Simulation summary

CdAl2Se2Te2 [C2, no. 5] (+1.5% biaxial strain in the (001) plane) was studied in PBEsol, where its average electron effective mass equals 0.18 m_0.